ordered Mg$_{0.5}$Cd$_{0.5}$HfO$_{3}$ [Pmn2$_{1}$, No. 31] was studied in PET-OMAD-S (machine-learned potential), where its average volume per atom equals 12 Å^3/atom.